Simulation summary

compound; case; theory; remark; CQ(¹⁷O) [MHz]
corundum (Al2O3); C-Mg pair (CAl–MgAl), charge +2, spin 1, about C1 symmetry, nucleus: O with 4 Al at 1.86 to 2.03 Å, 2.5 Å from the atom with the most spin; r2SCAN on HSE06 geometries; the sign means little, as η is near 1; 0.78